formula	symmetry	method	result
tetragonal CoFeCrO4	P4122	r2SCAN+U	density of states effective mass for electrons 3.7 m_0; N_c at room temperature 1.8e+20 cm^-3; energy offset of the next same-spin conduction band 0.01 eV; spin splitting between the conduction band edges 1.11 eV; hole effective mass 6.6 m_0; hole DOS mass m_dh 4.3 m_0
monoclinic C5H6O7U	P21	r2SCAN+rVV10	density of states effective mass for electrons 27 m_0; N_c at room temperature 3.6e+21 cm^-3; energy difference between the first and second conduction bands 0.00 eV; hole effective mass 15 m_0; m_h* (∥ layers) 12 m_0; hole DOS mass m_dh 14 m_0